Computed values

orthorhombic TiNa2K2Te4 (space group C222), -1% biaxial strain in the (100) plane; HSE; theoretical band gap: 2.1 eV
monoclinic Zn2AgK3Se4 (space group Cm); GGA-PBEsol; atomic volume: 27 Å³/atom
TiAuAl2 (space group P4/mmm); BLYP (remark: without LO-TO splitting); highest Γ-point phonon frequency: 302 cm-1
tetragonal Ca2RbCsP2 (space group P4mm); GGA-PBEsol; electron band mass: 0.27 m_e
tetragonal AlMg2CuS4 (space group I-4); HSE; lowest q = 0 optical phonon frequency ν_opt (minus sign if imaginary): 93.83 cm-1
tetragonal Ni2Si (space group P4/nmm); HSE; density of electronic states g(E) within roughly 0.2 eV on either side of the Fermi level: 0.120 states/eV per atom
orthorhombic CuIr2Y2 (space group Immm); MACE-MPA-0 (machine-learned potential) (remark: without LO-TO splitting); highest Γ-point phonon frequency: 193 cm-1
Sc3Rh2Zn (space group P4/mmm); r²SCAN; atomic volume: 17 Å³/atom
PbB2Se4 (space group I422); GGA-PBEsol; ΔHf: -0.2 eV/atom
tetragonal CuK4CsO2Se (space group P4/mmm), +1.5% uniaxial strain along [001], other dimensions held; r2SCAN+D3(BJ)-ATM; static εr: 8
1T-HfSe2 (space group P-3m1), -1.5% uniaxial strain along [11-20]; r2SCAN+D3(BJ); lattice parameter a: 3.738 angstrom; c-axis length: 6.215 angstrom; D_calc: 7.497 g cm⁻³; mean NN distance: 2.653 angstrom; shortest Se–X distance (X in the first shell): 2.653 angstrom; first-shell Se bond distance (max.): 2.666 angstrom; vs lab value: unstrained HfSe2 (P-3m1): a = 3.747 Å, density 7.46 g/cm³
orthorhombic K3RbBr4F4 (space group Amm2); SevenNet-0 (machine-learned potential); highest Γ-point phonon frequency of the simulation cell: 303.9 cm-1; ΔE_mix vs. I4/mmm KBrF and I4/mmm RbBrF: 3.061 meV per atom
triclinic AlZnCl4 (space group P-1); SevenNet-l3i5+D3(BJ) (machine-learned potential); atomic volume: 27 Å³/atom
tetragonal AlGaNi2 (space group P4/mmm); GGA-PBEsol; intrinsic resistivity at 300 K: 8 μΩ·cm
rock-salt NaBr (space group Fm-3m), -1% uniaxial strain along [110]; LDA+SOC; electron band mass: 0.30 m_e
2H-GaAs, -1.5% biaxial strain in the (11-20) plane; HSE; out-of-plane strain normal to (11-20): 0.865 %